DFT results

formula, space group, system, theory, result
SiC, P63mc, "F on C's site at the C core of the basal 90° Shockley partial, 4H polytype, Burgers vector 1/3⟨1-100⟩, line along ⟨11-20⟩, glide plane (0001), core structure: glide set, with the double-period reconstruction, one defect per 12.3 Å of line", DFT-r2SCAN, "nearest-neighbour distance of F in the bulk, charge state +1 1.79 Å; Löwdin charge of F in the bulk, charge state +1 -0.42 e"
molybdenum, "Im-3m, no. 229", "1/2⟨111⟩ screw dislocation with an F interstitial, b = 1/2⟨111⟩, line direction ⟨111⟩, defect spacing of 8.1 Å along the line", DFT-PBEsol, "shortest bond length of F at the dislocation core 2.16 Å; Löwdin atomic charge of F at the dislocation core -0.37 e; distance r from the core center, most stable site 1.5 Å; ΔV/V (Voronoi) of its most favorable site in the clean core 2.8 %"
W, Im-3m, "interstitial F at the 1/2⟨111⟩ edge dislocation, Burgers vector 1/2⟨111⟩, line along ⟨112⟩, glide plane (110), one defect per 7.7 Å of line", DFT-PBEsol, shortest interatomic distance to F in the bulk crystal 2.01 Å; Löwdin partial charge of F in bulk material -0.27 e
columbium, "Im-3m, no. 229", "1/2⟨111⟩ screw dislocation with an F interstitial, b = 1/2⟨111⟩, line direction ⟨111⟩, defect spacing of 8.5 Å along the line", DFT-PBEsol, "shortest bond length of F at the dislocation core 2.15 Å; Löwdin atomic charge of F at the dislocation core -0.32 e; distance r from the core center, most stable site 2.1 Å; ΔV/V (Voronoi) of its most favorable site in the clean core 1.8 %"
titanium, "P6_3/mmc, no. 194", "interstitial fluorine at the prism-plane ⟨a⟩-type edge dislocation, b = 1/3⟨11-20⟩, ξ ∥ [0001], gliding on (1-100), periodic images of the defect 9.2 Å apart along the line", DFT-PBEsol, shortest interatomic distance to F in the bulk crystal 2.14 Å; Löwdin partial charge of F in bulk material -0.38 e
iridium, "Fm-3m, no. 225", "F interstitial at the 1/2⟨110⟩ edge dislocation, b = 1/2⟨110⟩, line direction ⟨112⟩, slip plane (111), defect spacing of 9.4 Å along the line", DFT-PBEsol, shortest interatomic distance to F in the bulk crystal 2 Å; Löwdin partial charge of F in bulk material -0.38 e